Within r²SCAN+rVV10, the etch step (*Ge)SiHCl2 + HCl(g) → *GeH + SiHCl3(g) (HCl breaking the last Si-Ge back bond) on (111)-oriented germanium in which every top surface atom carries one H atom (cell area 1.25 nm²) is found to have an equilibrium length of the product's new Ge-H bond of 1.54 Å.